First-principles data

We ran DFT-PBE on Hf2Se6Zr (P-3m1) and found that its theoretical widest band gap in the vicinity of the Fermi level is 0.214 eV and its theoretical gap between the highest occupied and lowest unoccupied levels is 0.214 eV.

When a neutral O interstitial in δ-molybdenum mononitride (P6_3mc) (32-atom simulation cell, N-rich chemical potentials) is calculated with vdW-DF-C09 (remark: doubtful: it includes the strain energy of another functional's geometry), the E_form is 3.56 eV.

When Cu at the Mn position in H2MnO2 (C2/m) (sublattice concentration 1/6) is calculated with rev-vdW-DF2, the theoretical widest band gap in the vicinity of the Fermi level is 0.786 eV and the theoretical gap between the highest occupied and lowest unoccupied levels is 0.019 eV.

We ran DFT-PBE on S at the Br position in a sheet of ZrNBr (zirconium nitride bromide) (x_S = 12.5%) (remark: doubtful) and found that its total magnetization of the cell is 0.013 Bohr magnetons and its highest spin moment of any atom is 0.041 Bohr magnetons.